Computed values

With rev-vdW-DF2, we obtain for the band of the Si-O stretch of OH bonded to Si (mixed with the bend of OH bonded to Si; motion of the slab's own bonds; one mode per cell) at the reacting site before the step Hf-O-H* + Hf(NMe2)4 → Hf-O-Hf(NMe2)3* + HNMe2 (earlier: HfCl4 binds at O-H and loses Cl as HCl, then H2O replaces the grafted group's Cl with OH, releasing HCl (three times)) on α-cristobalite SiO2(101) slab bearing 4.9 single silanols (≡Si-OH) per square nanometer of surface (cell area 1.6 nm²) (remark: not checked against measurements) an I_IR per cell (E ⊥ surface) of 55 km/mol.

Calculations on (111) cleavage through a layer of interstitial O in Rh (rhodium metal) (Fm-3m) (1 O per 4 primitive in-plane unit cells (planar density 4.0 × 10¹⁴ cm⁻²), electrically neutral cell, fracture plane between layers initially 2.19 Å apart) with PBEsol on rescaled r2SCAN geometries (remark: not checked against measurements; may be of another magnetic state) yield a change in the work of rigid separation from the pure host value, per oxygen atom of -2.53 eV, a maximum traction under rigid separation (estimated at the r2SCAN peak-traction opening) of 29.1 GPa and a relative shift of the maximum traction from the pure-crystal value, estimated at the opening of maximum traction in r2SCAN of -23.0 %.

With DFT-r2SCAN, we obtain for the S–Zn complex (S_N–Zn_Ga) in GaN (gallium(III) nitride) (lowest-energy configuration for each charge state) (remark: not checked against measurements) a V_rel (q = 0) of 13.1 Å3, a slope of the defect formation energy versus biaxial strain in the (001) plane (tensile positive) for charge state 0 of -234 meV/%, a strain derivative of the defect formation energy for uniaxial stress along [100] (tensile strain positive), charge state 0, minimum over defect orientations of -84 meV/% and a rate of change of the formation energy with uniaxial-stress tensile strain along [100], q = 0, highest value over orientations of -77 meV/%.

With HSE06 on r2SCAN geometries, we obtain for the recoil ejection of O from the surface of rearranged form of bare monoclinic HfO2(001) (kick along the outward normal to the O atom, which has 4 O-Hf bonds to the surface and lies 2.13 Å below the highest atom, 1.06 nm² cell at 0 K) (remark: not checked against measurements) a single-point removal energy of neutral O with no geometry optimization of 9.29 eV.

Calculations on an N atom (in FN; bonded to F, and to As and Ga of the surface) of reacted NF3 (split into FN (on As and Ga) and 2 × F (on Ga)) on clean GaAs(110) slab (coverage = 0.74/nm2) with r2SCAN+rVV10 (remark: other products may be lower) yield an interatomic distance between bonded N and F atoms of 1.41 angstrom, an adsorbate–substrate bond distance d(N–As) of 1.77 angstrom, an adsorbate–substrate bond distance d(N–Ga) of 2.02 angstrom and a vertical offset Δz from the highest non-H atom of the pre-adsorption surface of 0.4 angstrom.

With rev-vdW-DF2 with HSE06 band edges, we obtain for an Ir dopant on a Pb site (Ir_Pb) in rock-salt lead(II) selenide (Fm-3m) (each chemical potential set to the energy per atom of the pure element) (remark: not checked against measurements) a defect formation energy with E_F halfway between the VBM and CBM of 2.46 eV and an energetically most favorable charge state, Fermi level halfway between VBM and CBM of 1 e.

Calculations on the band of the N-H stretch of hydrogen-bonded NH2 bonded to Hf and Si (one mode per cell) at the reacting site after the step N-HfCl2(NH2)* + NH3 → N-HfCl(NH2)2* + HCl (earlier: HfCl4 binds at N-H and loses Cl as HCl, then NH3 replaces the grafted group's Cl with NH2, releasing HCl) on (0001)-oriented β-Si3N4 with 6.0 NH2 and 6.0 NH surface species per nm² (cell area 1.5 nm²) with r2SCAN+rVV10 (remark: such values missed their lab check in r2SCAN+rVV10; the product may have lower forms; rough for a hydrogen-bonded group) yield an anharmonic wavenumber ν̃_anh (Morse approximation) of 2980 1/cm.

With DFT-r2SCAN, we obtain for the N-O pair (interstitial N and interstitial O) in Ru (P63/mmc) (96-site supercell) a d(N–O) in the lowest-energy structure found of 4.14 angstrom.

Calculations on an O atom (bonded to 2 Ga and 1 Zn; 2.96 Å from the defect) at an O vacancy holding one H (charge -1; as H on metal; the missing O was bonded to 1 Ga and 2 Zn; nearest metals Ga at 1.7 Å, Zn at 2.0 Å, Zn at 2.3 Å, Zn at 2.8 Å and Ga at 3.6 Å) in non-crystalline Ga-Zn oxide of metal composition Ga:Zn = 1:1 with DFT-r2SCAN (remark: such values missed their lab check; a learned potential made the glass; it may ionize in a larger cell; metals trap two of the electrons) yield a ¹⁷O quadrupolar coupling constant C_Q of 4.75 MHz and an EFG tensor asymmetry of 0.55.

Calculations on the reaction AlCl4* → AlCl3* + Cl* on Al-terminated D023-ZrAl3(110) with optB88-vdW//rev-vdW-DF2 (remark: the same calculation in rev-vdW-DF2 missed its lab check; no saddle was found on the path) yield a top of the proposed energy profile, referenced to the adsorbed reactant of 0.00 eV.

With DFT-HSE06, we obtain for a Ni dopant on an Al site (Ni_Al) in α-aluminum oxide (R-3c) (charge 0, spin 1/2, about C1 symmetry, nucleus: O with 3 Al at 1.83 to 1.93 Å and 1 Ni at 1.96 Å, 1.96 Å from the atom with the most spin) an isotropic hyperfine interaction with the oxygen-17 nucleus of -45.8 MHz, an anisotropic ¹⁷O hyperfine coupling constant b (A∥ = a + 2b) of -11.3 MHz, a ¹⁷O nuclear quadrupole coupling e²Qq/h of 2.89 MHz, an asymmetry parameter of the electric-field-gradient (EFG) tensor of 0.84, an atomic spin population (Voronoi partitioning) of 0.059 electrons and a net s-electron spin within the atom's projector augmented-wave sphere of 0.006 electrons.

With DFT-r2SCAN, we obtain for dissolved In in Ni3Si (Pm-3m) (rich limits set by the pure elements or spontaneous vacancies, ignoring other compounds) (remark: not checked against measurements; a lower, disordered structure isn't counted; this route is in doubt) an equilibrium interstitial diffusion activation energy Q in the Ni-rich limit, measured from its lowest-energy site of 7.04 eV and an equilibrium interstitial diffusion activation energy Q in the Si-rich limit, measured from its lowest-energy site of 5.93 eV.